formula & space group & case & theory & remark & result & measured \\
\hline
polar orthorhombic HfO$_{2}$ & #29 & niobium incorporated on the hafnium sublattice (Nb$_\text{Hf}$) & r2SCAN with HSE06 band edges & less sure for a partly filled d or f shell; a charge may not be stable; the host's gap may be too narrow; this method missed its lab check & ε(3-/4-) − E$_{v}$ 5.39 eV; E$_{c}$ − ε(3-/4-) 0.69 eV & - \\
monoclinic ZrO$_{2}$ & - & sulfur incorporated on the oxygen sublattice (S$_\text{O}$), O sublattice position coordinated by 3 Zr atoms, mean separation 2.09 Å, total spin magnetization 1 μB (charge state +3), 0 μB (charge state +2), metastable state of the +2 defect & HSE06 & it has rearranged away from the named sites; one charge is never the lowest (negative U) & ε(3+/2+) − E$_{v}$ 1.07 eV; E$_{c}$ − ε(3+/2+) 4.22 eV & - \\
Ti_Hf defect in a free-standing 1T-HfS$_{2}$ monolayer & - & - & r2SCAN+rVV10 & such values missed their lab check & ε(1-/2-) − E$_{v}$ 2.15 eV; E$_{c}$ − ε(1-/2-) -0.52 eV; (-1/-2) transition level referenced to vacuum -4.56 eV & - \\
α-Si3N4 & P31c & vanadium (V, which isn't a vacancy) on Si's site, on the 6c site with 4 N neighbours at a mean 1.74 Å & DD-RSH-CAM & less sure for a partly filled d or f shell; the carriers may be the host's own; a charge may not be stable; this method missed its lab check & ε(1-/2-) − E$_{v}$ 6.21 eV; E$_{c}$ − ε(1-/2-) 1.04 eV & - \\
chromium ad-atom on a free-standing single sheet of hexagonal BN & - & - & dielectric-dependent range-separated hybrid r2SCAN & such values missed their lab check & ε(1+/0) − E$_{v}$ 2.88 eV; (+1/0) transition level referenced to vacuum -4.97 eV & - \\
2H-MoS$_{2}$ & #194 & potassium interstitial (K$_\text{i}$) & HSE06 + a hydrogenic model with r2SCAN's band mass & a lower state may be missing; this method missed its lab check & ε(1+/0) − E$_{v}$ 1.36 eV; E$_{c}$ − ε(1+/0) 0.09 eV & - \\
2H-WSe$_{2}$ & #194 & chromium interstitial (Cr$_\text{i}$) & DD-RSH-CAM & a lower state may be missing; a less sure level; may be too deep; less sure for a partly filled d or f shell; this method missed its lab check & ε(1+/0) − E$_{v}$ 1.49 eV; E$_{c}$ − ε(1+/0) 0.02 eV & - \\
O_S defect in a free-standing 1T-SnS$_{2}$ monolayer & - & - & HSE06 & the defect holds the carrier little better than the perfect sheet does; such values missed their lab check & ε(2+/0) − E$_{v}$ 0.01 eV; E$_{c}$ − ε(2+/0) 2.51 eV; (+2/0) transition level referenced to vacuum -7.43 eV & - \\
zinc-blende GaAs & - & fluorine incorporated on the arsenic sublattice (F$_\text{As}$), ground-state configuration in each charge state & DD-r2SCAN & - & ε(2+/0) − E$_{v}$ 0.48 eV; pressure coefficient of the (+2/0) charge transition level with respect to the valence band edge -66 meV/GPa; d[E$_{C}$ − ε(+2/0)]/dP 180 meV/GPa & - \\
c-Si & - & substitutional niobium (Nb$_\text{Si}$), spin magnetic moments of 0 and 1 μB in charge states +1 and 0, respectively & r2SCAN & this method missed its lab check & ε(1+/0) − E$_{v}$ 0.21 eV; E$_{c}$ − ε(1+/0) 0.57 eV & Si (Fd-3m): defect level below the conduction band 0.62 eV (for Nb, donor, Nb implanted, junction space-charge techniques) \\
wurtzite AlN & P63mc & Pd on Al's site & r2SCAN with HSE06 band edges & less sure for a partly filled d or f shell; the host's gap may be too narrow & ε(1-/2-) − E$_{v}$ 3.75 eV; E$_{c}$ − ε(1-/2-) 1.85 eV & - \\
4H-SiC & - & chlorine incorporated on the carbon sublattice adjacent to an oxygen interstitial (Cl$_\text{C}$–O$_\text{i}$), ground-state configuration in each charge state & r2SCAN & not checked against measurements & ε(1+/0) − E$_{v}$ 2.12 eV; pressure coefficient of the (+1/0) charge transition level with respect to the valence band edge 2 meV/GPa; d[E$_{C}$ − ε(+1/0)]/dP 0 meV/GPa & - \\